DFT results

With PET-OMat-S (machine-learned potential), we obtain for Hf$_{2}$CuRh in #123 a V/N of 17.2 A^3/atom.
With MACE-MPA-0+D3(BJ) (machine-learned potential), we obtain for COS in #160 (at 4.5 GPa) a V/N of 17.8 A^3/atom.
Calculations on La4N2S3 in C2/c with PET-OMAD-S (machine-learned potential) yield a V/N of 23.1 A^3/atom.
With HSE06, we obtain for Sc2Hf2O7 in C2/m a V/N of 14.5 A^3/atom.
With GGA-PBEsol, we obtain for Mo$_{2}$IrAl$_{9}$ in #149 a V/N of 14.9 A^3/atom.
Calculations on HfTaCSb in #186 with BEEF-vdW yield a V/N of 16.7 A^3/atom.
Calculations on CuAuSn2Sb2 in P-4m2 with AM05 yield a V/N of 24.0 A^3/atom.
Calculations on Sr$_{2}$Cd$_{4}$AlInSi$_{2}$ in #5 with HISS yield a V/N of 23.9 A^3/atom.
Calculations on BaZrN$_{2}$ in #122 with PET-MAD-S 1.6 (machine-learned potential) yield a V/N of 19.3 A^3/atom.
With r2SCAN+rVV10, we obtain for GeBi$_{2}$S$_{4}$ in #166 (at 1.5 GPa) a V/N of 23.5 A^3/atom.
Calculations on LaYV$_{2}$O$_{8}$ in #119 with LDA yield a V/N of 13.5 A^3/atom.
Calculations on NaYOsH$_{6}$ in #216 (at 12 GPa) with GGA-PBEsol yield a V/N of 8.3 A^3/atom.